Within GGA-PBE, C15 Ni₂Lu (+1.6% strain applied along the [001] axis) is found to have a calculated energy band gap of 0.00 eV.

zinc-blende Si₀.₅Ge₀.₅ in F-43m (biaxial ε_∥ = -0.75%, (001) plane) was studied in WC, where its calculated direct gap E_g,dir equals 1.257 eV.

Within GGA-PBEsol, damiaoite (In₂Pt) is found to have an elastic stiffness constant C44 of 32.64 GPa, a VRH Poisson's ratio of 0.372, a polycrystalline longitudinal sound velocity of 3.707 km s⁻¹, an aggregate shear-wave velocity V_S of 1.672 km s⁻¹ and a Debye characteristic temperature from elastic data of 202.1 K.

Within PBE+D3, vacancy-ordered double perovskite cesium tin(IV) iodide (+1% (110) biaxial strain, out-of-plane dimension fixed) (remark: without LO-TO splitting) is found to have a top zone-centre optical mode of 143 cm^-1.